crystal & space group & case & method & remark & result \\
\hline
SnSi4C5 & R3m & Ge substituting for Si (site 4 of 4), 1 in 16 & optB88-vdW & - & calculated largest spacing between adjacent energy levels near the Fermi level 1.179 eV; calculated ε(lowest unoccupied) − ε(highest occupied) 1.179 eV \\
rhombohedral ZrTi$_{3}$N$_{4}$ & R$\bar{3}$m, no. 166 & (11$\bar{2}$0) face, 6.1 Å film & GGA-PBE & - & surface formation energy 2.56 J/m2 \\
tetragonal SrNi$_{2}$Ge$_{2}$ & I4/mmm, no. 139 & (101) face, 7.7 Å film & r2SCAN+rVV10 & - & E$_{vac}$ − E$_{F}$ 4.42 eV \\
hexagonal TiPdGe & P$\bar{6}$2m, no. 189 & (10$\bar{1}$0) face, 18.9 Å film & GGA-PBEsol & - & surface formation energy 1.83 J/m2 \\
GeSiO4 & I41md & neutral Si-on-Ge antisite, 48-atom cell, from the pure elements & PET-OMat-S+D3(BJ) (machine-learned potential) & - & defect formation enthalpy ΔH$_{f}$ -3.02 eV \\
tetragonal Sc$_{3}$InN$_{4}$ & P4/mmm, no. 123 & (110) face, 6.8 Å film & r2SCAN+D3(BJ)-ATM & - & surface formation energy 1.43 J/m2 \\
rhombohedral BiSb & R3m, no. 160 & (11$\bar{2}$0) face, 4.4 Å film & WC & doubtful: it includes the strain energy of another functional's geometry & surface formation energy 0.32 J/m2 \\
Al7P3Sb4 & C2 & - & PBE+D3 & doubtful & effective mass of electrons 0.34 m₀ \\
Li & Fm-3m & (001) surface, 19.4 Å film & MEAM (force field) & - & surface formation energy 0.41 J/m2 \\
trigonal Cd$_{2}$ZnS$_{2}$Se & P3m1, no. 156 & - & GGA-PBEsol & doubtful: it includes the strain energy of another functional's geometry & heat of formation -0.60 eV/atom \\
hexagonal TaMoS$_{4}$ & P$\bar{6}$m2, no. 187 & neutral Mo vacancy, 24-atom cell & PBE+D3(BJ) & doubtful & N(E) within ~0.4 eV of E$_{F}$ 0.680 states/eV per atom \\
In2GaAlO6 & P-6m2 & neutral O vacancy (next to 3 Ga), 30-atom cell, from the pure elements & GGA-PBEsol & - & defect formation enthalpy ΔH$_{f}$ 4.38 eV \\
Ag3Cd & P63/mmc & (0001) surface, 9.5 Å film & WC & doubtful: it includes the strain energy of another functional's geometry & surface formation energy 0.94 J/m2 \\
rutile MoO$_{2}$ & - & (001) face, 4.8 Å film & GGA-PBE & - & N(E) within ~0.2 eV of E$_{F}$ 0.348 states/eV per atom \\
HfZrO2STe & P21 & - & GGA-PBEsol & doubtful: it includes the strain energy of another functional's geometry & heat of formation -2.29 eV/atom \\
cubic NaH & Fm$\bar{3}$m, no. 225 & (110) face, 11.9 Å film & HSE & - & electron affinity χ 1.07 eV \\